First-principles data

ordered In0.25Al0.75As (P-43m, #215), Cu on the In site (CuIn), ordered phase of the alloy by r2SCAN with HSE06 band edges + a polaron self-interaction correction (remark: less sure for a partly filled d or f shell; this method missed its lab check) => charge-state transition level (-2/-1) referenced to the VBM 1.22 eV, charge-state transition level (-2/-1) under the CBM 0.93 eV
YAG garnet, Fe interstitial (Fe_i) by DFT-r2SCAN (remark: this charge state isn't settled) => Bader charge on Fe for defect charge state q = +4 1.80 e
H–Si(100)(2×1) with one Si–H bond per dimer atom, band of the C-H stretch of CH bonded to two C and Ru (4 modes per cell) at the reacting site after the step Si-H* + Ru(EtCp)(dmpd) → Si-Ru(EtCp)* + Hdmpd (dmpd = 2,4-dimethylpentadienyl), 1.2 nm² supercell by rev-vdW-DF2 (remark: not checked against measurements; the product may have lower forms) => surface-normal component of the infrared intensity per cell 1.3 km/mol
4H-silicon carbide, Nb on the Si site (NbSi), 4H polytype, charge -1, spin 1, on the quasi-cubic site of Si, about C3v symmetry, nucleus: Si with 4 C at 1.83 to 1.90 Å, 3.13 Å from the atom with the most spin, mean of 6 alike by DFT-HSE06 (remark: the isotropic part lacks core polarization) => isotropic hyperfine constant a(²⁹Si) -21.7 MHz, axial spin-dipolar term b of the ²⁹Si A-tensor (A∥ = a_iso + 2b) -1.11 MHz
Mn substituting for Sc at the Σ3 (112)[1-10] symmetric tilt grain boundary in L12 Al3Sc, 1.22 solute atoms per nm² by DFT-r2SCAN => minimum Mn-Al internuclear distance 2.63 Å, Δδ_n (normal expansion, relative to clean GB) -0.12 Å, magnetic moment of the Mn solute 3.12 μB
Al/Mo co-doped tetragonal Hf0.5Zr0.5O2 (P42/nmc) with 12.5% Al and 6.25% Mo on the cation sites, no applied stress, one SQS realization with cell contents Hf13Zr13Al4Mo2O64 by HSE06 on r2SCAN+rVV10 geometries (remark: not checked against measurements; the tetragonal cell is distorted, and is tetragonal only on average) => computed E_g (counting any defect levels) 3.51 eV
BP (space group F-43m) doped with Ge to 2.7×10²¹ cm⁻³ (6.25% substitution of B), non-SOC calculation, ordered array of neutral impurities, host at its undoped r2SCAN lattice constants by HSE06 on r2SCAN geometries (remark: not checked against measurements) => relative band velocity at E_F (doped/undoped, with the dopant-array band-folding correction) 1.03, unfolded spectral weight at the Fermi level 88 %, site-projected band weight on Ge (Fermi surface) 8.5 %, fraction of the band on the replaced host atom prior to doping, at the Fermi surface 2.4 %
zero-bias MIM junction of FE ZrO2(001) (Pca2_1) with W(110) on both sides, single-domain, abrupt, 8 cation planes, bcc W strained to the film, polarization zero at cubic fluorite, top interface: 1/2 O out and 1/2 N in per outermost cation, polarization pointing at the top interface by HSE06 band edges on the r2SCAN+rVV10 line-up (remark: this method missed its lab check) => electron injection barrier at the electrode from which the polarization points away 1.95 eV, electron injection barrier at the electrode to which the polarization points 1.75 eV, p-type Schottky barrier with polarisation pointing away from the interface 3.61 eV, hole barrier height for polarization directed toward the interface 3.81 eV